First-principles data

## Li8Ag [I4/mmm]
HSE06 results
calculated band gap: 0.00 eV

## Pt3Ag5 [Cmmm, No. 65], applied [100]–[010] shear of +2.25%
HSE06 results
calculated band gap: 0.00 eV